Calculated properties

Formula & System & Method & Remark & Result \\
\hline
adsorbed W(CO)6 on TMS-capped α-cristobalite SiO2(101), 2.4 O-TMS/nm² and 2.4 OH/nm² & 0.61 intact molecules per nm² & r2SCAN+rVV10 & one of several forms of this termination & net QTAIM charge of the adsorbate -0.03 e; change in vacuum level on adsorption 0.08 eV \\
SiClN(CH3)2 adsorbed on Si-terminated ZrSi2(021) (axes c < a < b) & - & rev-vdW-DF2 & - & net atoms-in-molecules (AIM) charge of the adsorbate -0.22 e; work function shift on adsorption at 1 adsorbate per 0.92 nm² -0.42 eV; top harmonic vibrational frequency of the adsorbed species 3011 cm-1 \\
TaNBr4 adsorbed on N-terminated ε-TaN(10-11) & - & rev-vdW-DF2 & some starts fell apart, so it may be short-lived & net atoms-in-molecules (AIM) charge of the adsorbate -1.57 e; work function shift on adsorption at 1 adsorbate per 1.12 nm² 0.97 eV; top harmonic vibrational frequency of the adsorbed species 757 cm-1 \\
Pt(MeCp)Me3 adsorbed on bare Pt(111) & 0.94 intact molecules per nm² & r2SCAN+rVV10 & partly dissociated, with a bond stretched by over 18% & net QTAIM charge of the adsorbate 0.30 e; adsorbate-induced work-function shift, Δφ -2.07 eV \\
atomic Si adsorbed on Mo(110) precovered with 10.7 Si per nm² & 1.12 nm² cell & rev-vdW-DF2 & an adsorbed state may be short-lived & net atoms-in-molecules (AIM) charge of the adsorbate -0.05 e; ΔWF on adsorption 0.01 eV; top harmonic vibrational frequency of the adsorbed species 234 cm-1 \\
benzaldehyde adsorbed on Si(100)-(2×1), with one H on each dimer atom & 0.85 intact molecules per nm² & r2SCAN+rVV10 & at best metastable, as a reacted form is lower in r2SCAN+rVV10 & net QTAIM charge of the adsorbate -0.03 e; change in vacuum level on adsorption -0.87 eV \\
GaMe3 adsorbed on bare InP(110) & coverage 0.68 per nm², intact & r2SCAN+rVV10 & at best metastable, as a reacted form is lower in r2SCAN+rVV10 & net QTAIM charge of the adsorbate -0.10 e; change in vacuum level on adsorption 0.00 eV \\
surface-bound SiHF on silicon-terminated C54-TiSi2(111) & - & rev-vdW-DF2 & - & net atoms-in-molecules (AIM) charge of the adsorbate -0.16 e; work function shift on adsorption at 1 adsorbate per 1.36 nm² 0.17 eV; top harmonic vibrational frequency of the adsorbed species 2105 cm-1 \\
cyclo[CCH(O)CH2CH2CHCH] adsorbed on Ru(10-11) & - & rev-vdW-DF2 & - & net atoms-in-molecules (AIM) charge of the adsorbate -0.98 e; work function shift on adsorption at 1 adsorbate per 0.93 nm² -0.97 eV; top harmonic vibrational frequency of the adsorbed species 2987 cm-1 \\
SiF4 adsorbed on hydroxylated anatase TiO2(001), with 4.7 terminal OH per nm² & coverage 0.78 per nm², intact & r2SCAN+rVV10 & distant slab atoms move, so it may depend on the cell's size; the real surface's reconstruction is left out & net QTAIM charge of the adsorbate 0.00 e; change in vacuum level on adsorption 0.17 eV \\
SiH on Ir(111) & - & rev-vdW-DF2 & - & net atoms-in-molecules (AIM) charge of the adsorbate 1.17 e; work function shift on adsorption at 1 adsorbate per 1.03 nm² -0.32 eV; top harmonic vibrational frequency of the adsorbed species 2122 cm-1 \\
Al(C2H5)3I on Al-terminated Al3Ti(110) & - & rev-vdW-DF2 & - & net atoms-in-molecules (AIM) charge of the adsorbate -0.78 e; work function shift on adsorption at 1 adsorbate per 1.4 nm² -0.14 eV; top harmonic vibrational frequency of the adsorbed species 3000 cm-1 \\
Ti(cyclo[CCHCHCHCH]) adsorbed on Al-terminated γ-TiAl(110) & - & rev-vdW-DF2 & - & net atoms-in-molecules (AIM) charge of the adsorbate -0.29 e; work function shift on adsorption at 1 adsorbate per 1.37 nm² -0.10 eV; top harmonic vibrational frequency of the adsorbed species 3129 cm-1 \\
AlI3 adsorbed on Al/Rh-terminated RhAl(110) precovered with 2.8 Me-amd per nm² & 1.77 nm² cell, Me-amd: N,N'-dimethylacetamidinate & rev-vdW-DF2 & it may split as it lands & net atoms-in-molecules (AIM) charge of the adsorbate 0.01 e; ΔWF on adsorption 0.60 eV; top harmonic vibrational frequency of the adsorbed species 360 cm-1 \\
Co(CH2CHCH) on Si-terminated CoSi2(111) & - & rev-vdW-DF2 & - & net atoms-in-molecules (AIM) charge of the adsorbate -0.82 e; work function shift on adsorption at 1 adsorbate per 1.12 nm² -0.57 eV; top harmonic vibrational frequency of the adsorbed species 3101 cm-1 \\
atomic O adsorbed on hydroxylated bixbyite Y2O3(111), with 3.1 bridging OH per nm² & θ = 0.52 nm⁻² & r2SCAN+rVV10 & a bond of the surface opens & net QTAIM charge of the adsorbate -0.83 e; change in vacuum level on adsorption 0.08 eV; adsorbate spin magnetic moment from Hirshfeld partitioning (absolute value) 0.00 Bohr magnetons \\
Ga(tBu)3 adsorbed on bare Cu(111) & 0.67 intact molecules per nm² & r2SCAN+rVV10 & - & net QTAIM charge of the adsorbate -0.08 e; adsorbate-induced work-function shift, Δφ -0.46 eV \\
Ta(CH3)Cl2 adsorbed on Al-terminated Al3Ta(110) & - & rev-vdW-DF2 & - & net atoms-in-molecules (AIM) charge of the adsorbate -1.38 e; work function shift on adsorption at 1 adsorbate per 1.4 nm² 0.09 eV; top harmonic vibrational frequency of the adsorbed species 2987 cm-1 \\
neopentane adsorbed on hydroxylated α-Al2O3(0001), with 15.3 bridging OH per nm² & 0.73 intact molecules per nm² & r2SCAN+rVV10 & - & net QTAIM charge of the adsorbate 0.01 e; change in vacuum level on adsorption 0.02 eV \\
ZrCp(NMe2)3 adsorbed on bare TiN(100) & 0.86 intact molecules per nm² & r2SCAN+rVV10 & - & net QTAIM charge of the adsorbate -0.39 e; adsorbate-induced work-function shift, Δφ -0.29 eV \\
NH on the Al-terminated (001) surface of θ-phase CuAl2 & - & rev-vdW-DF2 & - & net atoms-in-molecules (AIM) charge of the adsorbate -1.67 e; work function shift on adsorption at 1 adsorbate per 1.46 nm² -0.21 eV; top harmonic vibrational frequency of the adsorbed species 3369 cm-1 \\
acetylacetone (enol) adsorbed on a free monolayer of MoS2, with one top S in 16 missing & coverage 0.72 per nm², intact & r2SCAN+rVV10 & - & net QTAIM charge of the adsorbate 0.00 e; change in vacuum level on adsorption -0.23 eV \\
RuCp2 adsorbed on bare monoclinic ZrO2(-111) & coverage 0.75 per nm², intact & r2SCAN+rVV10 & - & net QTAIM charge of the adsorbate 0.04 e; change in vacuum level on adsorption -0.60 eV \\
Si(nPr)(OMe)3 adsorbed on W(110), with half a layer of O in threefold hollows (2×1) & coverage 0.59 per nm², intact & r2SCAN+rVV10 & - & net QTAIM charge of the adsorbate 0.07 e; adsorbate-induced work-function shift, Δφ -1.01 eV \\